At the r2SCAN+rVV10 level, NaPb2InCl8 (space group P2/m) shows a formation energy per atom of -1.52 eV atom⁻¹.
According to DFT-r2SCAN, Cs3NaPb4 (space group Cmcm) has a ∂E_g/∂p of -153 meV/GPa, a calculated band gap volume deformation potential of 1.76 eV, a calculated slope of the minimum direct gap vs. ln(V/V_0) of 1.02 eV and a bulk modulus B of 11.5 GPa.
At the r2SCAN+U level, PaTaVO6 (space group P-31c) shows a hole effective mass in the ab plane of 20 m_0.
According to r2SCAN+rVV10, Ag2HgGeTeSe3 (space group Cm) has an elastic constant C46 of -0.3 GPa.
According to r2SCAN+rVV10, CeAg3Cl7 (space group Cm) has an E(VB) − E(VB−1) of 0.35 eV.
According to r2SCAN+rVV10, CsCuCl2F (space group Fmmm) has a m_h* along a of 0.41 m_0, a hole mass along the b-axis of 1.2 m_0 and a m*_h,∥c of 9.2 m_0.
At the DFT-r2SCAN level, La4RhAgAu2 (space group R-3m) shows a R(450 nm) of 50 %, a R(550 nm) of 52 %, a R(633 nm) of 51 % and a R(650 nm) of 50 %.
At the DFT-r2SCAN level, Co2NiPt (space group P4/mmm) (remark: metallic, and in good metals electrons carry most of the heat) shows a ratio of bulk to shear moduli (K/G) of 2.34, a longitudinal sound velocity of 5.24 km s⁻¹, a transverse speed of sound of 2.73 km s⁻¹, a Debye-averaged speed of sound of 3.06 km s⁻¹, a Debye characteristic temperature of 397 K and a minimal lattice thermal conductivity (k_min) of 1.1 W/m·K.
According to DFT-r2SCAN, La2Pt3ZnGa4 (space group P-4m2) has a bandwidth of hyperbolic dispersion of 0.00 eV and an average interband contribution to Im(ε) in the 800–2500 nm range of 35.
According to r2SCAN+rVV10, C11H8AgN5O3 (space group P-1) has an energy above the ground-state hull of 411 meV per atom, an E_coh of 4.97 eV atom⁻¹ and a ρ of 2.19 g/cc.
According to DFT-r2SCAN, Sc2Rh3Ir3 (space group Pmmm) has a DOS at the Fermi level of 0.98 per eV per atom.
At the DFT-HSE06 level, MgCo2V2O8 (space group Pm) shows a max abs(m) in Co atomic spheres of 2.60 μ_B.
At the r2SCAN+rVV10 shifted to the HSE06 gap level, Ba4Te3S (space group P2/c) shows a n_∞ of 2.29, a clamped-ion dielectric permittivity ε(∞) of 5.25, a RI at 589 nm of 2.48, a Δn(λ → ∞) of 0.004, a birefringence value (Δn) at λ = 589 nm of 0.003 and a lowest photon energy with direct absorption coefficient α_dir ≥ 1 μm⁻¹ of 2.67 eV.
According to r2SCAN+rVV10, YSc5Sb6 (space group C2/m) has an imaginary part of the interband dielectric function at 3 eV of 14 and an imaginary part of the interband dielectric function at 5 eV of 8.0.
According to r2SCAN shifted to the HSE06 gap + SOC, Cs2CaMgBi2 (space group P-4m2) has a calculated absorption onset energy minus bandgap of 0.30 eV, a lowest photon energy with direct absorption coefficient α_dir ≥ 10 μm⁻¹ of 1.96 eV, a direct optical absorption coefficient α at λ = 589 nm of 16 per μm and an ideal solar cell efficiency η (thickness L = 0.5 μm, direct absorption) of 20.6 %.
At the DFT-r2SCAN level, BaPd(NO2)4·H2O (space group P21/c) shows an E(VB) − E(VB−1) of 0.00 eV.
According to r2SCAN+rVV10, BiSbAs2 (space group Pm) has a distance between the nearest antimony and arsenic atoms of 2.70 Å and a distance between the nearest bismuth and arsenic atoms of 2.81 Å.
At the DFT-r2SCAN level, Ca2NiIn2 (space group C2/m) shows an ω_p of 3.66 eV, a Fermi velocity v_F (rms) of 4.61 ×10⁵ m/s, a λ × ρ_0 of 18.7 ×10⁻¹⁶ Ω m², a smallest intraband plasma frequency of 2.42 eV, a largest intraband plasma frequency of 4.97 eV and a resistivity scaling figure of merit ρλ for the best axis of 11.1 ×10⁻¹⁶ Ω m².
According to r2SCAN+U, CaPbCoF6 (space group P-31c) has a magnitude of the spin contribution to the cobalt magnetic moment in the presence of SOC of 2.65 μ_B.
At the DFT-r2SCAN level, Sc3RhSi3 (space group C2/m) (remark: metallic, and in good metals electrons carry most of the heat) shows a ratio of bulk to shear moduli (K/G) of 1.58, a longitudinal sound velocity of 7.14 km s⁻¹, a transverse speed of sound of 4.18 km s⁻¹, a Debye-averaged speed of sound of 4.64 km s⁻¹, a Debye characteristic temperature of 533 K and a minimal lattice thermal conductivity (k_min) of 1.3 W/m·K.
According to r2SCAN+U, Co2(AsO4)(OH) (space group Pnnm) has a shear modulus μ of 36.4 GPa, a modulus of elasticity of 96.4 GPa, a Poisson's ratio of 0.32, a ρ of 4.20 g/cc, a bulk modulus B of 88.0 GPa and a Ranganathan–Ostoja-Starzewski anisotropy index of 0.57.
At the DFT-r2SCAN level, MgSn (space group C2/m) shows a calculated E_gap with SO coupling of 0.00 eV.
According to r2SCAN+rVV10, C8H5KO4 (space group Pca21) has a mean atomic volume of 10.9 Å3/atom.
At the DFT-r2SCAN level, NbNiSn (space group P63/mmc) shows a calculated E_gap with SO coupling of 0.00 eV.
At the DFT-r2SCAN level, Mn2FeZnN (space group P4/mmm) shows a max. atomic-sphere spin moment m_s of 3.04 μ_B.
At the DFT-r2SCAN level, La2MgNi3Sb4 (space group P-4m2) shows a R(450 nm) of 43 %, a R(550 nm) of 49 %, a R(633 nm) of 50 % and a R(650 nm) of 50 %.
At the DFT-r2SCAN level, Sm3ONSe2 (space group C2/m) shows an electron effective mass along [010] of 0.40 m_0, an effective electron mass at 16° to the c direction of 2.8 m_0 and a m_e* at 16° from the (100) plane normal of 4.5 m_0.
At the DFT-r2SCAN level, FeNi4Rh4 (space group I4/mmm) shows an orbital-resolved DOS at E_F for Fe 3d (eV⁻¹ per Fe atom) of 0.58, an orbital-resolved DOS at E_F for Ni 3d (eV⁻¹ per Ni atom) of 0.94 and an orbital-resolved DOS at E_F for Rh 4d (eV⁻¹ per Rh atom) of 1.02.
At the DFT-r2SCAN level, Zn3Ga3Al2 (space group P-1) shows an Al 3p electron count per atom (filled states) of 2.3 and a centre of gravity of the occupied Al 3p states with respect to the Fermi energy of -4.87 eV.
According to DFT-r2SCAN, hcp Pr has a formation energy per atom of 0.03 eV atom⁻¹.
According to r2SCAN shifted to the HSE06 gap, Na2MgGeO4 (space group Pc) has a lowest photon energy with direct absorption coefficient α_dir ≥ 1 μm⁻¹ of 5.49 eV, a calculated absorption onset energy minus bandgap of 0.32 eV, a lowest photon energy with direct absorption coefficient α_dir ≥ 10 μm⁻¹ of 5.93 eV, a direct optical absorption coefficient α at λ = 589 nm of 0.00 per μm and an ideal solar cell efficiency η (thickness L = 0.5 μm, direct absorption) of 0.0 %.
According to DFT-r2SCAN, FeCo2InC (space group P4/mmm) has an In 5p electron count per atom (filled states) of 2.5, a centre of gravity of the occupied In 5p states with respect to the Fermi energy of -3.84 eV, a C 2p electron count per atom (filled states) of 3.5 and a centre of gravity of the occupied C 2p states with respect to the Fermi energy of -5.37 eV.